Compound; Space group; System; Theory; Remark; Vacuum work function [eV]; measured
tetragonal ordered Ta0.5Nb0.5C(110); P4/mmm; d_slab = 6.7 Å; DFT (r2SCAN); -; 3.4; -
niobium iron antimonide half-Heusler(110); -; d_slab = 10.5 Å; DFT (PBE); doubtful; 4.1; -
hcp elemental silver(0001); P63/mmc; d_slab = 7.3 Å; PBE+SOC; -; 4.5; Ag (Fm-3m): work function = 4.26 eV (flagged relatively uncertain, photoemission)
Zr; -; (11-20) film, about 8 Å thick, with Hf for the outermost Zr; WC; -; 2.7; -
orthorhombic NiPtSi2(010); Pmc21; d_slab = 17.6 Å; DFT (LDA); -; 5.0; -
ZrTiGeSi3; C2; (100) surface, 10.9 Å film; DFT (r2SCAN); -; 4.0; -
NbB2; -; (11-20) film, about 9 Å thick, with W for the outermost Nb; DFT (PBEsol); -; 5.4; -
orthorhombic NiCoSi2(110); Pmc21; d_slab = 8.2 Å; DFT (r2SCAN); -; 4.5; -
RuNiSi4; C2/m; (100) surface, 6.2 Å film; DFT (PBEsol); -; 5.1; -
tetragonal Hg2Ca3(100); P4/mbm; d_slab = 16.7 Å; DFT (PBEsol); -; 3.1; -
Pt3Se4Te2; P3m1; sheet, 2 layers; rev-vdW-DF2; doubtful; 5.1; -
orthorhombic NiFeB2(010); Pmn21; d_slab = 5.1 Å; DFT (LDA); -; 4.6; -